ScLuAl₂O₆ (space group P-3m1, #164) by PBE → ρ 5.519 g/cc, mean distance to the closest neighbouring atom 1.937 Å, cell length a 3.324 Å, c-axis length 11.63 Å, average nearest-neighbor distance at the 6-coordinate Lu site 2.215 Å
Ga₂InBAs₄ (space group Pm, #6) by PBEsol → ρ 5.462 g/cc, mean distance to the closest neighbouring atom 2.293 Å, cell length a 6.509 Å, unit-cell parameter b 3.881 Å, c-axis length 6.797 Å, cell angle beta (conventional cell) 90.12 degrees